Calculated properties

Crystal, Space group, Theory, Result
C15H6BrF4N, P-1, r2SCAN + spin-orbit coupling, hole-band spin splitting 0.00 meV; spin-splitting parameter α of the valence band 0.00 eV Å; CB spin splitting 0.00 meV; conduction band spin splitting parameter αc 0.00 eV Å
SrPt2In, R-3m, r²SCAN, mean Bader charge on strontium atoms 1.45 e; mean Bader charge on platinum atoms -1.04 e; mean Bader charge on indium atoms 0.63 e